First-principles data

optB86b-vdW predicts that C1 N1 Nb2 in Imm2 (remark: doubtful: it includes the strain energy of another functional's geometry) has an energy of mixing from NbN and NbC in the P-6m2 structure of -32.32 meV/atom.
rev-vdW-DF2 gives C1 N3 Nb4 in Fmm2 (remark: doubtful: it includes the strain energy of another functional's geometry) an energy of mixing from NbN and NbC in the P-6m2 structure of -34.06 meV/atom.